r2SCAN+rVV10 run on α-cristobalite SiO2(101) surface with 4.9 Si-CH3 groups per nm², etch step (*O)3Si(CH3) + HF(g) + H2O(g) → (*O)3SiF + CH4(g) + H2O(g) (HF replacing CH3, with H2O as the proton's relay), 1.63 nm² cell finished: highest occupied level of the slab relative to the vacuum level before reaction = -7.32 eV, vacuum-aligned LUMO level of the starting slab = -0.65 eV, μ⊥(TS) − μ⊥(initial surface) per cell, positive toward the vacuum = 0.13 e Å
HSE06 on r2SCAN geometries run on amorphous phase of In-Ga-Zn-O with 1:2:1 cation stoichiometry, In atom (bonded to 6 O; 3.63 Å from the defect) at interstitial H (charge -1; as H on metal; nearest metals Zn at 1.6 Å, Ga at 1.8 Å, Ga at 2.6 Å, Ga at 3.2 Å and In at 3.2 Å) (remark: such values missed their lab check, which had only other elements; a learned potential made the glass; usually not the lowest form at this charge; includes a lasting rearrangement of the glass) finished: ¹¹⁵In quadrupole coupling C_Q (eQV_zz/h) = 300 MHz